Computed values

With r²SCAN, we obtain for diffusion of C along the Σ9 (114)[1-10] symmetric tilt grain boundary of fcc Rh (remark: this method missed its lab check) a segregation energy relative to the most stable site in bulk Rh (negative = favourable) of -0.55 eV.